Calculated properties

## sulfur-vacancy–hydrogen complex near the interface of amorphous-Al2O3-capped monolayer MoS2, defect depth 1.5 Å from interface 1, host monolayer MoS2
HSE06+D3(BJ) results
remark: one site in one model; this method missed its lab check
95Mo isotropic hyperfine interaction at the main spin-bearing atom, charge state -1: 28.4 MHz